CdInSbTe (010) surface (space group Pmn21, #31); r2SCAN meta-GGA; valence band maximum below the vacuum level 4.9 eV
SrAg2GeSe4 (010) surface (space group I222, #23); r2SCAN+rVV10; valence band maximum below the vacuum level 5.3 eV
AlF3 (space group Pm-3m), (210) surface; r2SCAN meta-GGA; valence band maximum below the vacuum level 9.9 eV
CuGa3As2Te2 (101) surface (space group C2, #5); r2SCAN+rVV10; valence band maximum below the vacuum level 5.1 eV